We ran r²SCAN on ordered GaP0.6As0.4 (Cm) (external pressure of 3 GPa) and found that its average volume per atom is 20.5 Å^3/atom.
When Cs2Rb2AuI2Cl (P2/m) is calculated with r²SCAN+D4, the maximum zone-centre vibrational frequency of the computational cell is 120.5 cm^-1.
We ran CHGNet 0.3.0 (machine-learned potential) on ScGaO3 (P63/mmc) (remark: without LO-TO splitting) and found that its highest optical phonon frequency at Γ is 653 cm^-1.
When Ta2WTi3 (Amm2) is calculated with PET-MAD-S 1.6 (machine-learned potential), the bulk modulus B is 136 GPa.
We ran GGA-PBEsol on Ni2AgIn (P4/mmm) and found that its second-order elastic constant C33 is 185.6 GPa, its second-order elastic constant C44 is 96.79 GPa, its ν (Hill average) is 0.324, its longitudinal acoustic velocity (polycrystalline average) is 4.836 km/s, its polycrystalline shear wave velocity is 2.465 km/s and its Debye temperature from elastic wave velocities is 340.8 K.
We ran PET-MAD-S 1.6 (machine-learned potential) on Hf6W3Pd2Au (Cmmm) and found that its average volume per atom is 18.3 Å^3/atom.
We ran PET-OMat-S (machine-learned potential) on CdSnO3 (R-3c) and found that its lowest Γ-point phonon frequency excluding acoustic modes (imaginary reported as negative) is -83.68 cm^-1.
We ran GGA-PBEsol on NaAgAl2S4 (I-4) (remark: without LO-TO splitting) and found that its highest optical phonon frequency at Γ is 439 cm^-1.
When Ti4CoSi (I422) is calculated with MACE-MPA-0 (machine-learned potential), the Hill shear modulus is 42.74 GPa, the VRH-averaged elastic modulus E is 117.0 GPa, the second-order elastic constant C11 is 212.0 GPa, the second-order elastic constant C12 is 151.6 GPa, the second-order elastic constant C13 is 105.5 GPa and the second-order elastic constant C33 is 197.5 GPa.
When RbAg3Se2 (P-3m1) is calculated with GGA-PBEsol, the hole effective mass m_h* harmonically averaged over directions is 0.499 m_e, the Hill shear modulus is 8.24 GPa, the VRH-averaged elastic modulus E is 20.53 GPa, the second-order elastic constant C11 is 37.20 GPa and the second-order elastic constant C12 is 13.64 GPa.
When SrMgO2 (P4/nmm) is calculated with GGA-PBEsol (remark: doubtful: the cell is unstable against strain in DFT), the second-order elastic constant C11 is -834.5 GPa, the second-order elastic constant C12 is 1119 GPa, the second-order elastic constant C13 is 38.25 GPa, the second-order elastic constant C33 is 198.6 GPa and the second-order elastic constant C44 is 46.64 GPa.
When Al6PAs3Sb2 (P-4m2) is calculated with GGA-PBEsol (remark: without LO-TO splitting), the highest optical phonon frequency at Γ is 404 cm^-1.